Ag2ScInS4 (I-4) by r²SCAN shifted to the HSE06 gap => real part of the refractive index at 589 nm with the electric field perpendicular to c 2.57, nc(589 nm) 2.58
CsRbAl2As2O7 (Imm2) by r²SCAN shifted to the HSE06 gap => refractive index along the a axis at 589 nm 1.72, refractive index nb at 589 nm 1.66, nc(589 nm) 1.71
C10H18N2O6 (P2_1) by r²SCAN+rVV10 shifted to the HSE06 gap => refractive index nb at 589 nm 1.58, index of refraction for 589 nm light polarized perpendicular to the bc-plane 1.59, nc(589 nm) 1.75
ZnFe2V3O11 (P-1) by r²SCAN+U shifted to the HSE06 gap => n(589 nm) nearly ⊥ bc 2.24, refractive index n at 17° from [010] (λ = 589 nm) 2.34, index of refraction at 589 nm for light polarized 14° from the c-axis 2.45